Simulation summary

Crystal, Symmetry, Case, Method, DOS within ~0.2 eV of E_F [states/eV per atom]
AlGa2La4(10-11) surface, No. 166, 13.3-Å-thick slab, r2SCAN+D3(BJ), 0.751
ZrPdGe, P21/m, "(010) surface, 7.9 Å film", v2-sregTM, 0.604
ZrLaSi(100) surface, No. 129, 4.3-Å-thick slab, AM05, 1.430
Ga2Pd2Ba3, No. 71, -, WC, 0.604